Calculated properties

r²SCAN run on YbIr₂ (space group Fd3̄m, cubic), Lu dopant on an Yb site (Lu_Yb), 1 out of 8 finished: substitution energy E_sub = -0.6 eV
r2SCAN+D4 run on AlB₃As₄ (space group R3m, rhombohedral), Si dopant on an As site (Si_As) (site 4 of 4), 1 out of 16 finished: substitution energy E_sub = 0.4 eV